DFT results

tetragonal In<sub>7</sub>Pt<sub>2</sub>Sr [I4/mmm, No. 139]
functional: DFT-r2SCAN
worst-axis resistivity scaling figure of merit ρ<sub>0</sub> × λ: 20.1 ×10⁻¹⁶ Ω m²

monoclinic Au<sub>2</sub>BaSi [Pm, No. 6]
functional: DFT-r2SCAN
worst-axis resistivity scaling figure of merit ρ<sub>0</sub> × λ: 188 ×10⁻¹⁶ Ω m²

Zr2Te3 [P21/m]
functional: r2SCAN+rVV10
worst-axis resistivity scaling figure of merit ρ<sub>0</sub> × λ: 246 ×10⁻¹⁶ Ω m²

tetragonal Pt<sub>3</sub>RhY<sub>2</sub>Ge<sub>4</sub> [P-4m2, No. 115]
functional: DFT-r2SCAN
worst-axis resistivity scaling figure of merit ρ<sub>0</sub> × λ: 16.4 ×10⁻¹⁶ Ω m²